DFT results

[r²SCAN] Al substituting for Hf at the (101) twin boundary in monoclinic HfO2, substituting for Hf 3.5 Å from the boundary plane, charge -1, one solute atom per 0.82 nm² (remark: not checked against measurements; no finite-size charge correction): impurity segregation energy with respect to a substitutional lattice site in bulk HfO2 (negative if bound) = 0.06 eV